DFT results

[SOGGA11-X] Co2SbAsTe2 (P21): calculated smallest direct gap = 2.664 eV
[HSE06] chalcopyrite AgGaTe2: calculated smallest direct gap = 1.188 eV [experiment: band gap 1.32 eV (chalcopyrite, 300 K)]